Computed values

compound	system	functional	remark	result
a-SiO₂ with a surface OH coverage of 4.1 per nm²	reaction O-H* + MoO2Cl2 → O-MoO2Cl* + HCl at a full inhibitor layer of CF3COOH (bound by CF3COOH + OH* → C2O2F3* + H2O; 3.4 per nm²), less one molecule per cell,, 1.45 nm² supercell	HSE06-D3(BJ)//r²SCAN+rVV10	not checked against measurements; one patch of a glass that a learned potential made; the slab has a lower form	ETS − E(separated reactants) 0.32 eV; transition-state energy relative to the adsorbed state 1.09 eV; reaction energy to the adsorbed products, relative to the separated reactants -0.26 eV; ΔE, separated reactants → separated products 0.09 eV
bare W(110) surface	reaction HfCp(NMe2)3 → C11H22HfN3* + H* (by C-H scission; HfCp(NMe2)3 = (cyclopentadienyl)tris(dimethylamido)hafnium) at a full inhibitor layer of octylphosphonic acid (bound by OctPO3H2 → PC8H18O3* + ½ H2; 5.4 per nm²), 1.48 nm² supercell	rev-vdW-DF2//r²SCAN+rVV10	not checked against measurements; a surface atom is drawn up, over an unknown barrier; from a constrained structure, not a true saddle	ETS − E(separated reactants) 10.98 eV; transition-state energy relative to the adsorbed state 11.51 eV; TS energy on the inhibited surface relative to that on the uninhibited surface, each at its best site 13.65 eV
bare Mo(110) surface	reaction Ru(tmm)(CO)3 → C7H5O3Ru* + H* (by C-H scission; Ru(tmm)(CO)3 = tricarbonyl(trimethylenemethane)ruthenium) at a full inhibitor layer of butanal (bound by butanal → C4H7O* + ½ H2; 5.9 per nm²), less one molecule per cell,, 1.54 nm² supercell	optB88-vdW//r²SCAN+rVV10	not checked against measurements; an unconfirmed saddle; the inhibitors move aside, over an unknown barrier	ETS − E(separated reactants) 1.69 eV; transition-state energy relative to the adsorbed state 2.17 eV; TS energy on the inhibited surface relative to that on the uninhibited surface, each at its best site 5.97 eV
bare Cu(111) surface	reaction Hf(OtBu)4 → C16H35HfO4* + H* (by C-H scission; Hf(OtBu)4 = tetrakis(tert-butoxo)hafnium) at a full inhibitor layer of butylphosphonic acid (bound by BuPO3H2 → PC4H10O3* + ½ H2; 5.4 per nm²), 1.48 nm² supercell	rev-vdW-DF2//r²SCAN+rVV10	not checked against measurements; a surface atom is drawn up, over an unknown barrier; from a constrained structure, not a true saddle	ETS − E(separated reactants) 2.81 eV; transition-state energy relative to the adsorbed state 3.34 eV; TS energy on the inhibited surface relative to that on the uninhibited surface, each at its best site 2.35 eV